{"formula": "ordered CsCaP0.5As0.5", "sg": "P4mm", "case": "silver on the calcium site (Ag_Ca), 1 out of 8", "xc": "PBEsol", "net magnetic moment of the simulation cell (spin only) [μ_B]": 0.985, "maximum atom-resolved spin moment [μ_B]": 0.113}
{"formula": "sodium hexafluorobismuthate (NaBiF6)", "sg": "R-3", "case": "magnesium on the sodium site (Mg_Na), 1 out of 4", "xc": "r2SCAN", "remark": "doubtful", "net magnetic moment of the simulation cell (spin only) [μ_B]": 0.481, "maximum atom-resolved spin moment [μ_B]": 0.030}